Simulation summary

Formula & Space group & Case & Functional & Remark & Emission width at 0 K (electron capture at charge +1) [eV] & Emission width at 0 K (hole capture at charge 0) [eV] \\
\hline
α-quartz SiO2 & P3221 & interstitial Au, net spin 0 μB at charge +1 and 1 μB at charge 0 & DD-r²SCAN & one charge is never the lowest (negative U); such values missed their lab check & 0.60 & 0.55 \\